Computed values

formula; symmetry; system; theory; result
orthorhombic MgSc3Zn; Cmcm; -; EV93; calculated band gap 0.00 eV
HfNbAu; P4/nmm; (100) surface, 3.4 Å film; PBEsol+DMFT; "largest lasting moment of a d shell in the paramagnet 0.108 μB; largest instantaneous moment of a d shell 1.764 μB; mass enhancement of the quasiparticles 1.047"
tetragonal YGa2Sb; P4/mmm; point defect Sn_Sb, 1 out of 8; r2SCAN; substitution energy 0.11 eV
tetragonal PbCdZn2Se4; I-4; (1 0 0) facet, 15.3-Å-thick slab; r2SCAN+SOC; ionization energy 5.41 eV
orthorhombic Mo2Rh4CoNi; Ima2; -; PBEsol; volume 13.1 Å³/atom
VMo2; C2/m; (001) surface, 8.7 Å film; PBEsol; density of states within about 0.2 eV of the Fermi level 0.780 states/eV per atom
Ca2TeCl2; P-3m1; Br substituting for Te, 1 in 6; r2SCAN; largest spin moment on one atom 0.046 μB
orthorhombic Sc5Ga2Si; Fmmm; neutral point defect Sc_Ga, 32 atoms per supercell; r2SCAN; "mean outward shift of the defect site's first shell of neighbours 0.095 Å; largest shift of a host atom 0.205 Å"